Computed values

| Compound | Space group | System | Method | Remark | Electron affinity [eV] | measured |
|---|---|---|---|---|---|---|
| indium niobium oxide (InNbO3) | R-3, #148 | ultrathin sheet, 4 layers | HSE06 | - | 3.09 | - |
| scandium bismuth oxide (ScBi3O6) | P21/c, #14 | (010) facet, 12.3 Å film | r²SCAN | doubtful: the cell isn't fully relaxed | 2.95 | - |
| lead cadmium sulfide (Pb5CdS6) | C2/m, #12 | (010) facet, 6.2 Å film | HISS | - | 4.29 | - |
| Cu2Cs2SSe | Amm2, #38 | (010) facet, 10.7 Å film | vdW-DF3-opt1 | - | 1.58 | - |
| Cs2UBr6 | Fm-3m | (111) surface, 12.7 Å film | HISS | - | 2.88 | - |
| rutile hafnium oxide | - | (001) facet, 9.6 Å film | PBEsol | - | 2.07 | HfO2 (phase not stated): electron affinity 2.7 eV |
| ZnYAsO | R-3m, #166 | (11-20) facet, 9.8 Å film | LDA | - | 3.22 | - |
| disodium cyanamide | C2/m, #12 | (100) facet, 7.1 Å film | r²SCAN | - | 1.42 | - |
| LuTeH | P-6m2 | (11-20) surface, 9.6 Å film | PBEsol | - | 3.37 | - |
| zinc molybdate | - | ultrathin sheet | HISS | - | 4.29 | - |
| MoW4S6Te4 | Cm, #8 | ultrathin sheet, 1 layer | LDA | doubtful | 3.75 | - |
| Sn3S4Se2 | C2/m, #12 | ultrathin sheet, 2 layers | r2SCAN+D3(BJ) | - | 5.19 | - |
| copper platinum fluoride (CuPtF6) | R-3, #148 | (10-10) facet, 7.2 Å film | r²SCAN | - | 8.33 | - |
| barium gallium aluminum telluride (BaGaAlTe4) | P4/nbm, #125 | (100) facet, 16.8 Å film | BEEF-vdW | - | 4.42 | - |
| CoTeO3 | Pnma | (001) surface, 5.3 Å film | r2SCAN+rVV10 | not the ground state | 3.71 | - |
| PdSe6I2 | P-1 | sheet, 3 layers | r2SCAN+D3(BJ)-ATM | - | 4.77 | - |
| strontium titanium nitride (SrTiN2) | P4/nmm, #129 | (100) facet, 17.3 Å film | HSE06 | - | 1.70 | - |
| tin zirconium bromide (SnZrBr6) | R-3, #148 | (11-20) facet, 10.2 Å film | PBEsol | - | 4.59 | - |
| CuC4N2H4Cl2 | - | neutral C-on-N antisite in a sheet, 26-atom cell | TASK | - | 4.79 | - |
| Hf2SSe3 | P21/m, #11 | ultrathin sheet, 2 layers | rVV10 | - | 5.12 | - |
| platinum disulfide | Fd-3m, #227 | (001) facet, 7.5 Å film | HSE06 | - | 5.38 | - |
| calcium silver gold arsenide (Ca2AgAuAs2) | P-6m2, #187 | (11-20) facet, 8.8 Å film | HSE06 | - | 3.32 | - |
| InBN2 | I-42d, #122 | (110) facet, 9.5 Å film | MGGAC | - | 3.80 | - |
| calcium cadmium antimonide (Ca2CdSb2) | Pnma, #62 | (010) facet, 9.2 Å film | HSE06 | - | 3.21 | - |
| In4AlP4Sb | I-4m2 | (100) surface, 8.4 Å film | MS0 | - | 3.89 | - |
| Pt3NiO8 | - | neutral Pt vacancy in a sheet, 36-atom cell | BEEF-vdW | - | 7.53 | - |
| CoAsO4 | Imma, #74 | (110) facet, 6.0 Å film | LDA | - | 5.79 | - |
| strontium scandium copper telluride (SrScCuTe3) | P21/m, #11 | (010) facet, 10.5 Å film | r²SCAN | - | 3.95 | - |
| BaVF6 | R-3 | (11-20) surface, 7.4 Å film | PBEsol | - | 5.58 | - |
| ZnPS3 | R-3 | sheet, 1 layer | r2SCAN+D3(BJ) | - | 3.60 | - |
| francium potassium aluminum chloride (Fr2KAlCl6) | Fm-3m, #225 | (110) facet, 11.2 Å film | r²SCAN | - | 1.88 | - |
| scandium silver telluride (ScAgTe2) | R3m, #160 | (11-20) facet, 4.2 Å film | HISS+SOC | - | 3.56 | - |